Computed values

| formula | symmetry | theory | result |
|---|---|---|---|
| BeMgH$_{2}$F$_{2}$ | No. 5 | DFT (r2SCAN) | ρ$_{calc}$ 1.374 g cm⁻³; avg. NN distance r$_{NN}$ 1.540 angstrom; mean Be–neighbor distance (4 nearest neighbors) 1.500 angstrom; mean Mg–neighbor distance (4 nearest neighbors) 1.834 angstrom |
| L12 Ni$_{3}$Cr | - | DFT (r2SCAN) | ρ$_{calc}$ 8.620 g cm⁻³; avg. NN distance r$_{NN}$ 2.495 angstrom; unit-cell edge length a 3.529 angstrom; mean bond length between the Ni site and its 12 nearest neighbours 2.495 angstrom |
| Cu$_{2}$BeSiSe$_{4}$ | No. 121 | DFT (r2SCAN) | ρ$_{calc}$ 5.056 g cm⁻³; avg. NN distance r$_{NN}$ 2.311 angstrom; unit-cell edge length a 5.312 angstrom; cell length c 11.18 angstrom; mean bond length between the Si site and its 4 nearest neighbours 2.318 angstrom |
| SnIn$_{2}$Cu$_{3}$Au$_{3}$Pd$_{3}$ | No. 2 | DFT-PBEsol | ρ$_{calc}$ 12.73 g cm⁻³; avg. NN distance r$_{NN}$ 2.750 angstrom; unit-cell edge length a 5.518 angstrom; cell parameter along the b axis 5.633 angstrom; cell length c 6.898 angstrom; mean In–neighbor distance (12 nearest neighbors) 2.818 angstrom |
| AlGaN2 | Pmc21 | DFT (r2SCAN) | ρ$_{calc}$ 4.747 g cm⁻³; avg. NN distance r$_{NN}$ 1.902 angstrom; unit-cell edge length a 3.147 angstrom; cell parameter along the b axis 5.442 angstrom; cell length c 5.095 angstrom; mean bond length between the Ga site and its 4 nearest neighbours 1.953 angstrom |
| PbSiO$_{4}$ | No. 20 | DFT (r2SCAN) | ρ$_{calc}$ 5.607 g cm⁻³; avg. NN distance r$_{NN}$ 1.709 angstrom; cell parameter along the b axis 7.301 angstrom; cell length c 7.854 angstrom; mean bond length between the Pb site and its 4 nearest neighbours 2.074 angstrom |
| CaSr$_{2}$BaSe$_{4}$ | No. 10 | DFT (r2SCAN) | ρ$_{calc}$ 4.442 g cm⁻³; avg. NN distance r$_{NN}$ 3.120 angstrom; unit-cell edge length a 7.710 angstrom; cell parameter along the b axis 4.452 angstrom; cell length c 7.719 angstrom; cell angle beta (conventional cell) 109.4 degrees |
| WNi$_{3}$B$_{4}$ | No. 8 | DFT (r2SCAN) | ρ$_{calc}$ 9.586 g cm⁻³; avg. NN distance r$_{NN}$ 1.977 angstrom; unit-cell edge length a 6.115 angstrom; cell parameter along the b axis 5.948 angstrom; cell length c 4.144 angstrom; cell angle beta (conventional cell) 112.1 degrees |
| Hg$_{3}$Sb$_{2}$AsP$_{3}$ | No. 157 | r²SCAN+D3(BJ) | ρ$_{calc}$ 6.729 g cm⁻³; avg. NN distance r$_{NN}$ 2.783 angstrom; unit-cell edge length a 6.218 angstrom; cell length c 7.468 angstrom; mean As–neighbor distance (3 nearest neighbors) 2.358 angstrom; mean Sb–neighbor distance (3 nearest neighbors) 2.564 angstrom |
| HfZr3P2 | I4mm | DFT (r2SCAN) | ρ$_{calc}$ 7.784 g cm⁻³; avg. NN distance r$_{NN}$ 2.696 angstrom; unit-cell edge length a 3.855 angstrom; cell length c 14.76 angstrom; mean first-shell distance at the Zr site 2.768 angstrom |
| Hg$_{2}$CdZn$_{3}$Se$_{4}$Te$_{2}$ | No. 8 | DFT (r2SCAN) | ρ$_{calc}$ 6.376 g cm⁻³; avg. NN distance r$_{NN}$ 2.568 angstrom; unit-cell edge length a 22.40 angstrom; cell parameter along the b axis 4.260 angstrom; cell length c 7.403 angstrom; cell angle beta (conventional cell) 109.2 degrees |
| Ca2ZnTe3 | P-3m1 | DFT (r2SCAN) | ρ$_{calc}$ 4.965 g cm⁻³; avg. NN distance r$_{NN}$ 3.047 angstrom; unit-cell edge length a 4.350 angstrom; cell length c 10.78 angstrom; mean bond length between the Zn site and its 6 nearest neighbours 2.950 angstrom |
| Ga$_{2}$PtMg$_{6}$ | No. 189 | DFT (r2SCAN) | ρ$_{calc}$ 4.652 g cm⁻³; avg. NN distance r$_{NN}$ 2.790 angstrom |
| Co$_{2}$WB$_{4}$ | No. 71 | DFT (r2SCAN) | ρ$_{calc}$ 10.07 g cm⁻³; avg. NN distance r$_{NN}$ 1.926 angstrom; unit-cell edge length a 3.011 angstrom; cell parameter along the b axis 3.056 angstrom; cell length c 12.36 angstrom; mean bond length between the W site and its 12 nearest neighbours 2.365 angstrom |
| ScInO$_{3}$ | No. 194 | DFT-PBEsol | ρ$_{calc}$ 5.398 g cm⁻³; avg. NN distance r$_{NN}$ 2.082 angstrom; unit-cell edge length a 3.431 angstrom; cell length c 12.54 angstrom; mean bond length between the Sc site and its 5 nearest neighbours 2.032 angstrom |
| AlCuTa | No. 129 | DFT (r2SCAN) | ρ$_{calc}$ 9.807 g cm⁻³; avg. NN distance r$_{NN}$ 2.636 angstrom; unit-cell edge length a 3.300 angstrom; cell length c 8.441 angstrom; mean bond length between the Cu site and its 10 nearest neighbours 2.683 angstrom |
| AlGa$_{2}$InAs$_{4}$ | No. 121 | DFT (r2SCAN) | ρ$_{calc}$ 5.000 g cm⁻³; avg. NN distance r$_{NN}$ 2.478 angstrom; unit-cell edge length a 5.777 angstrom; cell length c 11.56 angstrom; mean bond length between the As site and its 4 nearest neighbours 2.504 angstrom |
| Ge$_{3}$C | No. 164 | DFT (r2SCAN) | ρ$_{calc}$ 5.445 g cm⁻³; avg. NN distance r$_{NN}$ 2.102 angstrom; unit-cell edge length a 3.643 angstrom; cell length c 12.20 angstrom; mean bond length between the C site and its 4 nearest neighbours 2.039 angstrom |
| BAl$_{3}$P$_{3}$Sb | No. 25 | DFT (r2SCAN) | ρ$_{calc}$ 3.167 g cm⁻³; avg. NN distance r$_{NN}$ 2.311 angstrom; unit-cell edge length a 3.787 angstrom; cell parameter along the b axis 3.796 angstrom; cell length c 11.18 angstrom; mean bond length between the B site and its 4 nearest neighbours 2.170 angstrom |
| IrCuAl3 | I4mm | DFT-PBEsol | ρ$_{calc}$ 8.035 g cm⁻³; avg. NN distance r$_{NN}$ 2.575 angstrom; unit-cell edge length a 2.909 angstrom; cell length c 16.45 angstrom; mean bond length between the Ir site and its 12 nearest neighbours 2.693 angstrom |
| AlTaTi$_{2}$ | No. 225 | DFT (r2SCAN) | ρ$_{calc}$ 7.561 g cm⁻³; avg. NN distance r$_{NN}$ 2.787 angstrom; unit-cell edge length a 6.437 angstrom; mean bond length between the Al site and its 8 nearest neighbours 2.787 angstrom |
| CdK$_{2}$SiSe$_{4}$ | No. 121 | DFT (r2SCAN) | ρ$_{calc}$ 3.444 g cm⁻³; avg. NN distance r$_{NN}$ 2.557 angstrom; unit-cell edge length a 5.830 angstrom; cell length c 15.16 angstrom; mean bond length between the K site and its 4 nearest neighbours 3.166 angstrom |
| tricopper silicide | No. 123 | DFT-PBEsol | ρ$_{calc}$ 7.872 g cm⁻³; avg. NN distance r$_{NN}$ 2.531 angstrom; unit-cell edge length a 3.580 angstrom; cell length c 3.601 angstrom; mean first-shell distance at the Cu site 2.535 angstrom |
| Cs2NaNbSe4 | I-42m | DFT-PBEsol | ρ$_{calc}$ 4.285 g cm⁻³; avg. NN distance r$_{NN}$ 2.757 angstrom; unit-cell edge length a 8.581 angstrom; cell length c 7.344 angstrom; mean bond length between the Cs site and its 14 nearest neighbours 3.881 angstrom |